At the DFT-r2SCAN level, Ga substituting for Pt (site 2 of 5) in Pt5Cu7 (space group P3m1) (20% Ga) shows a density of states within about 0.4 eV of the Fermi level of 0.439 states/eV per atom.
At the PET-OMat-S (machine-learned potential) level, a neutral In-on-Sn antisite (In_Sn) in In₉Sn₂Bi (space group No. 123) (supercell size: 24 atoms, reference: pure elements) (remark: doubtful: it relaxed to a cell whose proportions differ from the given one's by over 8%) shows a formation energy of -0.06 eV.
At the PBEsol+D3(BJ) level, a N-on-O substitution (N_O) (site 4 of 5) in LiC₂H₃O₅ (space group No. 1) (1 out of 20) shows a net spin moment of the cell of 1 μB and a largest spin moment on one atom of 0.334 μB.
According to BEEF-vdW, a (110)-oriented slab of Ta₅Mo₄Co (~9 Å thick, outermost Co replaced by Ni) has a work function of 4.81 eV.
According to DFT-r2SCAN, Ti₂GaC MAX phase (space group No. 194) has a density of states within about 0.4 eV of the Fermi level of 0.355 states/eV per atom.
At the DFT-HSE06 level, a neutral B interstitial (Bᵢ) in Hf₅In₃ (space group No. 65) (32-atom supercell) shows a density of states within about 0.4 eV of the Fermi level of 0.559 states/eV per atom.
According to rVV10+SOC, the (100) surface of RuFeSi (space group Cmcm) (3.8 Å film) has a largest spin moment on one atom of 1.717 μB and a largest orbital moment on one atom, in size of 0.081 μB.
At the DFT-PBEsol level, a (100)-oriented CoAl₂TeO₈ surface (space group No. 65) (slab thickness = 9.2 Å) shows a magnetic moment of 0.09 μB/atom.
At the DFT-HSE06 level, a (110)-oriented MnFePtNi₃ surface (space group No. 99) (slab thickness = 7.4 Å) (remark: doubtful: it includes the strain energy of another functional's geometry) shows a surface energy of 1.65 J/m2.
According to rVV10, a neutral S-on-W antisite (site 2 of 2) in Nb2W2S7Te (space group P3m1) (36-atom cell, from the pure elements) (remark: doubtful: the cells may differ in a second way, such as a distortion that only some of them made, so their differences needn't come from the stated change) has a formation energy of 4.34 eV.
According to DFT-r2SCAN, a Co-on-B substitution (Co_B) in Tl₃BS₃ (space group No. 11) (1 out of 4) has a net spin moment of the cell of 4 μB and a largest spin moment on one atom of 2.455 μB.
At the DFT-PBEsol level, a (101)-oriented CdTe surface (space group No. 136) (slab thickness = 11.9 Å) shows an electron affinity of 3.91 eV. When CdTe (cubic, F-43m) is measured, the electron affinity is 4.28 eV.
According to DFT-HSE06, a (111)-oriented MnSb₂ surface (space group No. 205) (slab thickness = 3.7 Å) (remark: doubtful: it includes the strain energy of another functional's geometry) has a surface energy of 0.43 J/m2.
At the vdW-DF-cx level, the (110) surface of ZnV2O6 (space group Amm2) (3.7 Å film) shows an electron affinity of 5.05 eV.
At the DFT-PBEsol level, an Al-on-Si substitution (Al_Si) (5-fold site) in TbIrSi₃ (space group No. 107) (1 out of 15) shows a substitution energy of 0.52 eV.
According to HSE06+D3(BJ), a neutral Se-on-Sb antisite (site 2 of 4) in Bi2Sb4Se4Te5 (space group P1) (30-atom cell) has a calculated widest gap near the Fermi level of 0.525 eV and a calculated gap between filled and empty levels of 0.000 eV.
At the r²SCAN+D3(BJ) level, Zr₂O₂TeS (space group No. 8) shows a density of 5.684 g/cm³, a mean distance to the nearest neighbour of 2.317 Å, a lattice constant a of 20.66 Å, a lattice constant b of 3.578 Å, a lattice constant c of 6.195 Å and a β of the conventional cell of 107.3 °.
At the r²SCAN+SOC level, a (101̄0)-oriented La₃RhPt₂Sn₃ surface (space group No. 189) (slab thickness = 6.6 Å) shows a work function of 2.73 eV.
At the DFT-HSE06 level, YAl (space group Pm-3m) shows a density of states within about 0.4 eV of the Fermi level of 0.295 states/eV per atom.
According to DFT-PBEsol, Lu2Si2O7 (space group P21/c) has an elastic Debye temperature of 477.1 K.
At the SevenNet-l3i5 (machine-learned potential) level, Nb₂W₄C₃N₃ (space group No. 156) shows a bulk modulus of 334 GPa.
At the DFT-HSE06 level, a (110)-oriented CaLa₄Au₅ surface (space group No. 123) (slab thickness = 10.4 Å) (remark: doubtful: it includes the strain energy of another functional's geometry) shows a surface energy of 0.72 J/m2.
At the DFT-r2SCAN level, a H-on-O substitution (H_O) (4-fold site) in wolframite-type InVO₄ (1 out of 32) shows a net spin moment of the cell of 1 μB and a largest spin moment on one atom of 0.699 μB.
At the HSEsol+SOC level, a (110)-oriented IrRh₃ surface (space group No. 47) (slab thickness = 4.4 Å) shows a work function of 5.42 eV.
According to SOGGA, Ti5TaN6 (space group C2/m) (remark: doubtful: it includes the strain energy of another functional's geometry) has a formation energy of -1.83 eV/atom.
At the DFT-HSE06 level, a (101̄0)-oriented CeSn surface (space group No. 194) (slab thickness = 7.5 Å) (remark: doubtful: the gap is so narrow that the bands may be crossed or inverted) shows a calculated band gap of 0.05 eV.
At the DFT-PBEsol level, VW₂Si₆ (space group No. 71) shows a volume of 13.2 Å³/atom.
According to DFT-r2SCAN, a Li-on-Cu substitution (Li_Cu) in IrRhCuSi (space group No. 216) (1 out of 8) has a substitution energy of -1.50 eV.
According to DFT (LDA), NdBr3 (space group Cmcm) has a largest spin moment on one atom of 3.123 μB.
At the OFR2 level, V₂MoWPd₈ (space group No. 139) (remark: doubtful: it includes the strain energy of another functional's geometry) shows a formation energy of -0.17 eV/atom.
According to DFT-HSE06, ScGa5N6 (space group P3m1) has a calculated widest gap near the Fermi level of 3.334 eV and a calculated gap between filled and empty levels of 3.334 eV.
According to WC, Ca₃Pd₂Ag₇ (space group No. 166) (remark: doubtful: it includes the strain energy of another functional's geometry) has a formation energy of -0.31 eV/atom.